Calculated properties

At the r2SCAN level, Co10Al3B8 (Immm) shows a magnetic moment of 0.00 μB/atom.

At the HSE06 level, tetragonal ordered BeSe<sub>0.5</sub>S<sub>0.5</sub> (P-4m2, No. 115) shows a magnetic moment of 0.00 μB/atom.

According to r2SCAN, KYHf3CN4 (P63mc) has a magnetic moment of 0.00 μB/atom.

At the r2SCAN level, hexagonal VTc<sub>7</sub> (P-6m2, No. 187) shows a magnetic moment of 0.13 μB/atom.

At the r2SCAN level, CoFe2S3 (Imm2) shows a magnetic moment of 0.00 μB/atom.

At the r2SCAN level, orthorhombic ordered AuIn<sub>0.5</sub>Ga<sub>0.5</sub>Te<sub>2</sub> (I222, No. 23) shows a magnetic moment of 0.00 μB/atom.

According to r2SCAN, CuSeF (P-1) has a magnetic moment of 0.00 μB/atom.

At the r2SCAN level, cubic Fe<sub>2</sub>Pd (Fd-3m, No. 227) shows a magnetic moment of 1.99 μB/atom.

According to r2SCAN+rVV10, NaLiY3Te2Se3 (R3m) has a magnetic moment of 0.00 μB/atom.

According to r2SCAN+rVV10, MgZnSi2P4 (P21) has a magnetic moment of 0.00 μB/atom.

At the r2SCAN level, monoclinic Ag<sub>5</sub>InSn (C2/c, No. 15) shows a magnetic moment of 0.00 μB/atom.

At the r2SCAN level, tetragonal Li<sub>2</sub>Ge<sub>3</sub>B<sub>12</sub> (P4<sub>2</sub>/mmc, No. 131) shows a magnetic moment of 0.00 μB/atom.

According to r2SCAN, Be6SiO8 (I-42m) has a magnetic moment of 0.00 μB/atom.

According to r2SCAN+rVV10, monoclinic Cs(OF<sub>2</sub>)(PF<sub>6</sub>) (P2<sub>1</sub>/c, No. 14) has a magnetic moment of 0.00 μB/atom.

According to r2SCAN, tetragonal Zr<sub>8</sub>N<sub>7</sub> (P4/mmm, No. 123) has a magnetic moment of 0.00 μB/atom.

According to HSE06, tetragonal ZnThN<sub>2</sub> (P4/mmm, No. 123) has a magnetic moment of 0.00 μB/atom.

At the r2SCAN level, pyrite-type NiAs<sub>2</sub> (Pa-3, No. 205) shows a magnetic moment of 0.00 μB/atom.

According to r2SCAN, tetragonal YC<sub>2</sub> (I4/mmm, No. 139) has a magnetic moment of 0.00 μB/atom.

At the r2SCAN level, HgZnAsBr (Pna21) shows a magnetic moment of 0.00 μB/atom.

At the r2SCAN level, Sc3Sb2Te (Cmcm) shows a magnetic moment of 0.00 μB/atom.

According to r2SCAN, rhombohedral MgGa<sub>2</sub>As<sub>2</sub> (R-3m, No. 166) has a magnetic moment of 0.00 μB/atom.

According to r2SCAN, rhombohedral Ho<sub>3</sub>Mn<sub>2</sub>Ni<sub>7</sub> (R-3m, No. 166) (remark: 4f moments left out) has a magnetic moment of 0.00 μB/atom.

At the HSE06 level, tetragonal ordered RhHg<sub>0.5</sub>Zn<sub>0.5</sub>In<sub>2</sub> (P4<sub>2</sub>/m, No. 84) shows a magnetic moment of 0.00 μB/atom.

At the PBEsol level, LuHfZnGa3Al10 (P4mm) shows a magnetic moment of 0.00 μB/atom.